DFT results

PBEsol run on Ag(111) at +1.5% biaxial strain finished: workfunction = 4.5 eV